Computed values

Within HSE06, AgPt₄ [#87] is found to have a V/N of 16 A^3/atom. NiTaSi [#187] was studied in PBEsol, where its average DOS within approximately ±0.2 eV of the Fermi level equals 0.514 states/eV per atom and its Fermi-surface average of v_F equals 2.562 10⁵ m/s. Within LDA+U, CuBa₂O₂F [#166] is found to have a V/N of 20 A^3/atom. Ga₃AlAg₆La₂ [#187] was studied in r²SCAN (remark: without LO-TO splitting), where its highest-frequency Γ mode without LO–TO splitting equals 273 cm-1. Within SevenNet-0 (machine-learned potential), ordered Mg₀.₂₅Zn₀.₇₅O [#38] is found to have a V/N of 13 A^3/atom. Within PET-OMat-S (machine-learned potential), Ga₇P₃As₂Sb₂ [#160] is found to have a heat of formation of -0.3 eV atom⁻¹. NiPdMg₂ [#123] was studied in TPSS (remark: doubtful), where its Fermi-surface average of v_F equals 6.043 10⁵ m/s. Mg₄SiGeO₈ [#156] was studied in r²SCAN+D3(BJ)-ATM, where its lowest optical-branch frequency at the BZ center (negative for an imaginary mode) equals 141.1 cm-1, its direction-averaged optical dielectric constant equals 2.843, its zero-frequency electronic refractive index (directional average) equals 1.686 and its signed birefringence (n_ε − n_ω) equals 0.044. Within PBEsol, NiNbHfSi₃ [#38] is found to have an average DOS within approximately ±0.2 eV of the Fermi level of 0.488 states/eV per atom, a G_H of 77.71 GPa, an E_VRH of 199.7 GPa, an isotropic Poisson ratio (VRH) of 0.285, a longitudinal acoustic velocity (polycrystalline average) of 5.811 km/s and a shear sound speed (polycrystalline) of 3.188 km/s. Within MACE-MPA-0 (machine-learned potential), Zn₃AuPt₂ [#123] (under an applied pressure of 1.5 GPa) (remark: without LO-TO splitting) is found to have a highest-frequency Γ mode without LO–TO splitting of 185 cm-1. Within PBEsol, beryllium sulfate (BeSO₄) [#82] (under an applied pressure of 4.5 GPa) is found to have a theoretical lowest direct bandgap of 7.711 eV. MgScY₂ [#99] was studied in r²SCAN+SOC, where its V/N equals 29 A^3/atom. PdBaAs₂ [#63] (at the lattice parameters of BaPdSb₂) was studied in r²SCAN, where its lowest optical-branch frequency at the BZ center (negative for an imaginary mode) equals -124.0 cm-1. Within vdW-DF3-opt2, MoTiSi₃C₅ [#156] is found to have a V/N of 11 A^3/atom. Within PBEsol, Cu₂Y₂Te [#187] is found to have a heat of formation of -0.7 eV atom⁻¹. Within r²SCAN, Ca₄As₂BrI [#166] is found to have a unit cell dimension a of 4.348 Å, a c-axis lattice parameter of 43.49 Å, a mass per unit volume of 3.617 g/cc, a nearest-neighbor distance averaged over all atoms of 3.005 Å, a d_min(I–first shell) of 3.401 Å and a largest I–ligand distance in the first coordination shell of 3.401 Å.